First-principles data

crystal; symmetry; system; functional; result
AgZnGaTe3; #1; -; LDA; calculated band gap 0.00 eV
Ba4SbTe2Br; #139; neutral antimony antisite on the tellurium site, 40-atom cell, μi = μi(pure element); r²SCAN+SOC; formation energy 2.26 eV
Ir4In3Sn3; #10; -; HISS; volume 19.0 Å³/atom
SrCaCuSb; #119; -; LDA; energy of mixing from Sr2CuSb and Ca2CuSb in the Fm-3m structure 15.12 meV/atom